Crystal; Symmetry; System; Functional; Remark; Result
rhombohedral BrNNaTi; #160; S dopant on a Br site (S_{Br}), 14.3% S doping; DFT (PBEsol); -; "lattice parameter a 3.296 Å; c-axis length 19.83 Å; average of the 15 shortest interatomic distances from the doping site 3.039 Å; atomic volume change ΔΩ/Ω0 -1.643 %"
L10 AuCu; -; (110) surface, 4.0 Å thick layer; DFT (PBEsol); -; density of states N(E) averaged over approximately EF ± 0.2 eV 0.333 states/eV per atom
rhombohedral SSeSn2; #166; (11-20) surface, 4.1 Å thick layer; optB88-vdW; -; IP 4.9 eV
Zr2O3Se; Pmm2; Nb substituting for Zr (next to 6 O), 1 in 8; DFT (PBE); -; substitutional energy 2.2 eV
ilmenite NaNbO3; -; (10-11) surface, 17.7 Å thick layer; DFT (PBE); -; electron affinity 2.4 eV
orthorhombic Cd2HgSTe2; #44; -; r2SCAN meta-GGA; -; enthalpy of formation -0.4 eV atom⁻¹
monoclinic SSe3W2; #8; nanosheet, 1-layer-thick film; DFT-LDA; doubtful: it includes the strain energy of another functional's geometry; enthalpy of formation -0.6 eV atom⁻¹
orthorhombic Ag2CdCu2Zn; #44; -; DFT (PBEsol); -; "ρ 9.094 g/cc; mean NN distance 2.605 Å; mean separation ⟨d⟩ between cadmium and its 16 closest neighbors 3.046 Å; mean separation ⟨d⟩ between zinc and its 16 closest neighbors 3.047 Å"
monoclinic S4Se4Sn3Ti; #12; neutral Sn on the Se site (Sn_{Se}), 24-atom host supercell; DFT (PBEsol); -; "average nearest-neighbor outward relaxation at the defect site 0.183 Å; maximum change in position of a host atom 0.479 Å"
monoclinic Au2P3; #12; Ag dopant on an Au site (Ag_{Au}) (2-fold site), 1/12 substitution; HSE06 hybrid DFT; -; calculated highest occupied to lowest unoccupied eigenvalue gap 0.189 eV
CuPt-ordered AsIn2P; -; (11-20) surface, 8.5 Å thick layer; DFT (PBEsol); -; calculated lowest direct band-gap energy E_dir 1.054 eV
α-PbO2-type GeO2; -; (100) surface, 8.7 Å thick layer; DFT-LDA; -; IP 8.7 eV
B4N3P; R-3m; sheet, 3 layers; r²SCAN+D3(BJ); doubtful; electron affinity 2.8 eV
orthorhombic MoN2Nb; #44; S dopant on a N site (S_{N}) (next to 4 Mo and 2 Nb), 6.25% S doping; DFT (PBEsol); -; "lattice parameter a 2.916 Å; lattice constant b 11.51 Å; c-axis length 4.994 Å; average of the 6 shortest interatomic distances from the doping site 2.354 Å; atomic volume change ΔΩ/Ω0 2.881 %"
PtSiV; -; film with its surfaces parallel to the (110) planes, around 8 Å in thickness, indices relative to the ordered structure's axes, outermost Si exchanged for Pb; vdW-DF-C09; -; electron affinity 4.3 eV
Zr6CoAlGa; P-6; -; MACE-MPA-0 (machine-learned potential); -; volume per atom 20 A^3/atom
alpha-NaAlO2; R-3m; neutral Na vacancy, under +1.2% of biaxial strain in the (0001) plane (on the ordered crystal's own axes), 28-atom cell, from the pure elements; LAK; doubtful: it includes the strain energy of another functional's geometry; E_f 4.1 eV
Ta3SiGe5; C2; -; DFT (PBEsol); -; volume per atom 16 A^3/atom
orthorhombic B2Os2Th; #70; La dopant on a Th site (La_{Th}), 1/6 substitution; DFT (PBEsol); -; substitutional energy 0.3 eV
tetragonal Cl8K2MnNa4; #139; -; DFT (PBEsol); doubtful; me* 7.82 m0
rhombohedral Li16N8Nb2O; #148; neutral N self-interstitial (N_{i}), 27-atom cell, chemical potentials of the pure elements; SevenNet-0 (machine-learned potential); -; E_f 1.4 eV
trigonal As2In3Sb; #156; Ge dopant on a Sb site (Ge_{Sb}), 1/4 substitution; r2SCAN meta-GGA; -; "lattice parameter a 4.380 Å; c-axis length 10.88 Å; average of the 4 shortest interatomic distances from the doping site 2.623 Å; atomic volume change ΔΩ/Ω0 -1.912 %"
tetragonal C2HfZr; #123; neutral vacant C site (Va_{C}) (next to 4 Hf and 2 Zr), 32-atom cell, chemical potentials of the pure elements; r2SCAN meta-GGA; -; E_f 1.6 eV
orthorhombic B4Mo; #71; (110) surface, 5.1 Å thick layer; PET-OMat-S (machine-learned potential); -; surface energy σ 1.7 J m⁻²
CrO2; -; (100) film, about 9 Å thick; DFT (PBEsol); -; work function Φ 6.0 eV
O4SiZr; -; film with its surfaces parallel to the (110) planes, thickness of about 9 Å, with substitution of the outermost O by Se; DFT (PBEsol); -; calculated bandgap 1.2 eV
bcc Fe; -; Ti at a substitutional site (Ti_{Fe}), 1/32 substitution; DFT (PBEsol); doubtful; substitutional energy -0.8 eV
rhombohedral Cl6Li2Re; #148; nanosheet, 2 monolayers; PBE+D3(BJ); -; energy of cleavage 0.2 J m⁻²
tetragonal AlGa3P4; #115; Zn dopant on a Ga site (Zn_{Ga}) (site 1 of 2), 8.33% Zn doping; DFT (PBEsol); -; "lattice parameter a 3.837 Å; c-axis length 10.94 Å; average of the 4 shortest interatomic distances from the doping site 2.339 Å; atomic volume change ΔΩ/Ω0 -0.241 %"
monoclinic BiGe2Sb3Te8; #6; nanosheet, 1-layer-thick film; HSE06@PBE; -; calculated bandgap 0.7 eV
cubic Be4TiV; #216; -; DFT (PBEsol); -; "density of states N(E) averaged over approximately EF ± 0.4 eV 0.647 states/eV per atom; degree of spin polarisation around EF -34.53 %; shear modulus (VRH average) 106.6 GPa; modulus of elasticity (Hill average) 255.4 GPa; stiffness matrix element C11 282.9 GPa; stiffness matrix element C12 69.61 GPa"
SnHfO3; R-3; sheet, 2 layers; rev-vdW-DF2; -; IP 5.2 eV